Computed values

Calculations on triclinic C14H10O2N2Cl2 (space group P-1, triclinic) with r²SCAN+rVV10 yield an electron band mass of 1.40 m_0.